Simulation summary

- ZnSnAsP in I2$_{1}$2$_{1}$2$_{1}$, p-type carriers: HSE06 + spin-orbit coupling thermoelectric power at 300 K and a carrier density of 1e+18 cm⁻³ 435 uV/K, thermoelectric power at 300 K and a carrier density of 1e+19 cm⁻³ 252 uV/K, thermoelectric power at 300 K and a carrier density of 1e+20 cm⁻³ 112 uV/K, thermoelectric power at 300 K and a carrier density of 1e+21 cm⁻³ 40 uV/K
- AlC$_{4}$N$_{2}$H$_{4}$Br$_{3}$ in C2/c: r2SCAN+rVV10 (remark: without LO-TO splitting) top zone-centre optical mode 3211 cm^-1
- LiU3O8 in Amm2: r2SCAN+U √⟨u_a²⟩ of Li at 298 K 0.106 Å, square root of the b-axis mean-square displacement of Li at 298 K 0.106 Å, rms vibrational amplitude of lithium in the c direction at 298 K 0.122 Å, √⟨u_a²⟩ of U at 298 K 0.054 Å, square root of the b-axis mean-square displacement of U at 298 K 0.062 Å, rms vibrational amplitude of uranium in the c direction at 298 K 0.062 Å
- YGeF$_{7}$ in P2$_{1}$: r2SCAN meta-GGA mean phonon frequency ⟨ω⟩ for Y atoms 199 cm^-1, mean phonon frequency ⟨ω⟩ for Ge atoms 323 cm^-1, mean phonon frequency ⟨ω⟩ for F atoms 323 cm^-1
- Sc$_{2}$(SeO$_{3}$)(SeO$_{4}$)(TeO$_{3}$) in P2$_{1}$/c: r2SCAN meta-GGA rms atomic displacement of scandium per Cartesian direction at 0 K 0.044 Å, rms atomic displacement of tellurium per Cartesian direction at 0 K 0.035 Å, rms atomic displacement of selenium per Cartesian direction at 0 K 0.039 Å, rms atomic displacement of oxygen per Cartesian direction at 0 K 0.065 Å
- titanium(III) oxide (Ti$_{2}$O$_{3}$) in P$\bar{1}$: r2SCAN+U (remark: has imaginary modes; without LO-TO splitting) top zone-centre optical mode 627 cm^-1 [experiment: Ti2O3 (R-3c): highest zone-centre phonon 567 cm⁻¹ (298 K, Eg mode, Raman)]
- WO2F2 in Cmcm: r2SCAN+rVV10 SOC-corrected cohesive energy 5.73 eV per atom
- manganese(III) fluoride (MnF$_{3}$) in C2/c, calculated at 600 K: r2SCAN+U frequency below which phonons contribute 50% of κ$_{L}$ 80 cm^-1, frequency below which phonons contribute 90% of κ$_{L}$ 317 cm^-1
- cubic barium stannate in Pm$\bar{3}$m, p-type carriers: HSE06 + spin-orbit coupling thermoelectric power at 300 K and a carrier density of 1e+18 cm⁻³ 729 uV/K, thermoelectric power at 300 K and a carrier density of 1e+19 cm⁻³ 531 uV/K, thermoelectric power at 300 K and a carrier density of 1e+20 cm⁻³ 334 uV/K, thermoelectric power at 300 K and a carrier density of 1e+21 cm⁻³ 150 uV/K
- SrMg2Ga2N4 in Cm, holes: HSE06 + spin-orbit coupling thermoelectric power at 900 K and a carrier density of 1e+18 cm⁻³ 850 uV/K, thermoelectric power at 900 K and a carrier density of 1e+19 cm⁻³ 652 uV/K, thermoelectric power at 900 K and a carrier density of 1e+20 cm⁻³ 454 uV/K, thermoelectric power at 900 K and a carrier density of 1e+21 cm⁻³ 258 uV/K
- NaLiNb$_{2}$Se$_{4}$ in P$\bar{3}$m1, calculated at 600 K: r2SCAN meta-GGA a-axis phonon thermal conductivity κ$_{ph}$ 5.3 W/m-K, κ$_{L}$ along b 5.3 W/m-K, c-axis lattice thermal conductivity 1.1 W/m-K
- YCu2InO4 in P-3m1: r2SCAN meta-GGA maximum polar-mode LO frequency ω$_{LO}$ 725 cm^-1